Calculated properties

compound	space group	system	theory	summed spin population Σρ(Al) [electrons]	summed spin population Σρ(N) [electrons]	summed spin population Σρ(O) [electrons]
α-aluminum oxide	R-3c	N_O-V_O, charge +2, spin 1/2, about C1 symmetry	PBEsol on HSE06 geometries	0.03	0.74	0.23